Simulation summary

| formula | space group | case | functional | remark | defect formation energy E^f for a mid-gap Fermi level [eV] |
|---|---|---|---|---|---|
| RuIn3 intermetallic | P42/mnm, #136 | C_In defect, site 4c at 0 0.5 0, in the growth that favours it most | r2SCAN with HSE06 band edges | further charges may be stable | 2.91 |